Computed values

When Nb4AlC3 [P63/mmc] is calculated with DFT-r2SCAN, the volume is 13.0 Å³/atom.